Tersoff (force field) predicts that GeSi5 in P-3m1 (-2% uniaxial strain along [0001]) has a volume of 20.2 Å³ per atom.